non-crystalline In-Ga oxide of metal composition In:Ga = 1:2, In atom (bonded to 5 O at 2.05 to 2.28 Å), pristine structure from quench run 3; r2SCAN (remark: such values missed their lab check, which had only other elements; a learned potential made the glass); ¹¹⁵In quadrupolar coupling constant C_Q -285 MHz; quadrupolar asymmetry 0.63
monoclinic Ga₂O₃, C-on-O substitution neighboring a Be-on-Ga substitution (C_O–Be_Ga), charge +1, at a 4-fold site of Ga, 4-fold site of Ga and a 3-fold site of O, C1 symmetry, local vibrational mode: the highest of 3, mainly a stretch of O-C; RPBE at r2SCAN's lattice (remark: its lab check passed, but had no case like this); harmonic vibrational frequency 1406 cm-1
hafnon (HfSiO₄), Ti-on-Hf substitution neighboring antisite Si on the Hf sublattice (Ti_Hf–Si_Hf), most favourable atomic arrangement for each defect charge; HSE06 (remark: not checked against measurements); donor level (1+/0) above Ev 0.82 eV; pressure coefficient of the (+1/0) charge transition level with respect to the valence band edge 10 meV/GPa; d[EC − ε(+1/0)]/dP 15 meV/GPa
GaN (space group P6₃mc, #186), substitutional S on the N site at a pure-edge threading dislocation (b = a), Burgers vector 1/3⟨11-20⟩, line along [0001], glide plane (1-100), core structure: 8 ring, one defect per 10.4 Å of line; r2SCAN (remark: this method missed its lab check in Si; the clean core has a lower form, which was corrected for; the core shifts or is rebuilt, so it depends on the defects' spacing); dislocation binding energy for a Fermi level 0.5 eV above the valence band maximum, positive if attractive 2.04 eV; dislocation binding energy for a Fermi level 2.03 eV above the valence band maximum, positive if attractive 3.03 eV
amorphous indium gallium zinc oxide with an atomic ratio of In:Ga:Zn = 2:1:3, O atom (bonded to 1 Ga and 3 Zn; to 1 Ga and 2 Zn without the defect; 2.42 Å from the defect) at interstitial H (charge -1; as H on metal; nearest metals Ga at 1.6 Å, In at 1.9 Å, Zn at 2.7 Å, Zn at 3.0 Å and Ga at 3.2 Å); r2SCAN (remark: not checked against measurements; a learned potential made the glass; usually not the lowest form at this charge; without the cell's charged background, about 0.2 eV higher per unit of positive charge; with the core hole its sign may differ); initial-state ΔBE(O 1s) vs. the O mean in the defect-free film -0.25 eV; initial-state ΔBE(O 1s) vs. the same atom without the defect -0.03 eV
low-cristobalite SiO₂(101) carrying 4.9 single silanol (≡Si–OH) sites per nm², etch step (*NH)SiF2(CH3) + HF(g) + NH3(g) → *NH2 + NH3(g) + SiF3(CH3)(g) (HF breaking the last Si-N back bond, with NH3 as the proton's relay), computational cell spanning 1.63 nm² in the surface plane; HSE06-D3(BJ)//r2SCAN+rVV10 (remark: not checked against measurements; a better way to the gas may need less); energy to remove the two co-adsorbed product molecules to the gas phase 0.82 eV
4H-SiC (space group P6₃mc, #186), Ge-on-Si substitution neighboring a Be-on-Si substitution (Ge_Si–Be_Si), 4H polytype, charge -1, spin 1/2, on the hexagonal site of Si and the hexagonal site of Si, about C1 symmetry, nucleus: C with 1 Be at 1.83 Å, 2 Si at 1.84 Å and 1 Ge at 1.94 Å, 3.11 Å from the atom with the most spin; HSE06; ¹³C Fermi contact term a 22.3 MHz; ¹³C anisotropic hyperfine parameter b (A∥ = a + 2b) 8.62 MHz; local spin population from Voronoi analysis 0.081 electrons; s contribution to the site's PAW-sphere spin magnetisation 0.005 electrons; atomic p spin population ρp (PAW sphere) 0.047 electrons
zinc blende InP, In monovacancy neighboring a S-on-P substitution (V_In–S_P), charge -2, atom: In with 1 S at 2.55 Å and 3 P at 2.56 Å, 2.5 Å from the defect; r2SCAN; ground-state Bader charge of In 0.90 e; In Bader charge variation ΔQ with respect to the perfect lattice 0.08 e